With r2SCAN+rVV10, we obtain for ZrCp(NMe2)3 adsorbed on amorphous HfO2 with 6.7 F per nm² (molecular adsorbate, areal density 0.84 nm⁻²) (remark: one small patch, and a learned potential made the glass; the surface is metastable, as it has a lower form) a shortest bond from adsorbate N to surface Hf of 2.44 Å, a shortest bond from adsorbate Zr to surface F of 2.27 Å, a largest change in Zr-N bond length on adsorption of 0.218 Å, a largest change in Zr-C bond length on adsorption of 0.052 Å and a largest change in C-N bond length on adsorption of 0.036 Å.